Computed values

At the r²SCAN+rVV10 level, Mo(CO)6 adsorbed on a full inhibitor layer of benzotriazole (bound by benzotriazole → C6H4N3* + ½ H2; 5.0 per nm²), less one molecule per cell, on bare TiN(100) (1.78 nm² cell) (remark: not checked against measurements) shows a molecular adsorption energy (negative if bound) of -0.39 eV.
According to transition-state theory on r²SCAN+rVV10, the reaction MoO2(acac)2 → MoO(acac)2* + O* (MoO2(acac)2 = bis(acetylacetonato)dioxomolybdenum) at a full inhibitor layer of butanethiol (bound by BuSH → C4H9S* + ½ H2; 6.1 per nm²), less one molecule per cell, on W (110), bare (at a gas pressure of 10 Pa, in a 1.48 nm² simulation cell) (remark: not checked against measurements; from a constrained structure, not a true saddle; the inhibitors move aside, over an unknown barrier; the reference layer relaxed to a lower form; the top may be a constrained point on the way into the layer; with estimated vibrations) has a log10 of the attempt frequency for reaction from the adsorbed state in s⁻¹ at 250 °C of 12.1 and a log10 of the rate constant from the adsorbed state in s⁻¹ at 250 °C of -19.0.
At the transition-state theory on optB88-vdW//r²SCAN+rVV10 level, the reaction MoF6 → MoF5* + F* on hydroxylated monoclinic HfO2(-111) surface with 2.3 terminal and 2.3 bridging OH groups per nm² (at a gas pressure of 10 Pa, in a 1.31 nm² simulation cell) (remark: r2SCAN+rVV10 missed its lab check on sticking probabilities; a higher saddle may lie on the way; an unconfirmed saddle; from a constrained structure, not a true saddle; includes a rearrangement of the surface; other bonds change too; the adsorbed and transition states count from slightly different forms of the surface; the adsorbed molecule has a nearly broken bond; the product can fall back, so it assumes a further step that takes 1 s) shows a log10(r_net / s⁻¹) per site at 150 °C, competing reactions neglected of 0.2, a log10(r_net / s⁻¹) per site at 250 °C, competing reactions neglected of 0.6, a log10(r_net / s⁻¹) per site at 350 °C, competing reactions neglected of 0.9 and a log10(r_net / s⁻¹) per site at 450 °C, competing reactions neglected of 0.8.
According to r²SCAN+rVV10, the reaction C11H19O2* + H2O → Hthd + OH* at a full inhibitor layer of 2,2,6,6-tetramethyl-3,5-heptanedione (enol) (bound by Hthd + NH2* → C11H19O2* + NH3; 1.7 per nm²) on a-Si3N4 surface bearing 4.3 NH2 groups and 4.3 NH groups per nm² (1.16 nm² supercell) (remark: this method missed its lab check on layers' densities and losses; its edge-sharing tetrahedra may be unusually reactive; one patch of a glass that a learned potential made; the slab has a lower form) has an energy of the transition state with respect to the separated reactants of 0.54 eV and an energy of the separated products relative to the separated reactants of 0.04 eV.
At the RPBE//r²SCAN+rVV10 level, the reaction C2F3O2* + H2 → CF3COOH + H* at a full inhibitor layer of CF3COOH (bound by CF3COOH → C2O2F3* + ½ H2; 6.3 per nm²) on Ru (0001), bare (1.57 nm² supercell) (remark: r2SCAN+rVV10 missed its lab check on layers' densities and losses) shows a ΔE‡ (from the adsorbed state) of 0.90 eV, an energy of the transition state with respect to the separated reactants of 0.90 eV, a reaction energy from the separated reactants to the adsorbed products of 0.18 eV, an energy of the separated products relative to the separated reactants of -2.33 eV and an E_des of the gaseous product of -2.51 eV.
At the transition-state theory on optB88-vdW//r²SCAN+rVV10 level, the reaction C6H9* + H2 → BuCCH + H* at a full inhibitor layer of 1-hexyne (bound by BuCCH → C6H9* + ½ H2; 6.1 per nm²) on Cu (111), bare (at a gas pressure of 10 Pa, in a 1.48 nm² simulation cell) (remark: r2SCAN+rVV10 missed its lab check on layers' densities and losses; a higher saddle may lie on the way; a lower path may exist) shows a log10(r_net / s⁻¹) per site at 150 °C, competing reactions neglected of -13.3, a log10(r_net / s⁻¹) per site at 250 °C, competing reactions neglected of -10.2, a log10(r_net / s⁻¹) per site at 350 °C, competing reactions neglected of -8.1 and a log10(r_net / s⁻¹) per site at 450 °C, competing reactions neglected of -6.5.
At the r²SCAN+rVV10 level, the reaction Mo(CO)6 → Mo(CO)5* + CO on α-cristobalite SiO2(101) slab with 4.9 Si-H terminations per nm² of surface (1.63 nm² supercell) (remark: the saddle may be that of another motion) shows a Bader net atomic charge of the reacting O at the saddle point of -1.68 e, a Bader net atomic charge of the reacting Mo at the saddle point of 1.40 e and a Bader net atomic charge of the reacting C at the saddle point of 1.17 e.
According to rev-vdW-DF2//r²SCAN+rVV10, the reaction [C8H18O3P]* + Mo(CO)6 → [C8H18O3P]Mo(CO)5* + CO at a full inhibitor layer of octylphosphonic acid (bound by OctPO3H2 → OctPO3H2*; 4.5 per nm²), less one molecule per cell, on amorphous Al2O3 with 7.2 OH per nm² (1.11 nm² cell) (remark: not checked against measurements; one patch of a glass that a learned potential made; the reference layer relaxed to a lower form; the slab has a lower form) has an energy of the transition state with respect to the separated reactants of 1.39 eV, a ΔE‡ (from the adsorbed state) of 1.90 eV, a reaction energy from the separated reactants to the adsorbed products of 1.32 eV and an energy of the separated products relative to the separated reactants of 0.57 eV.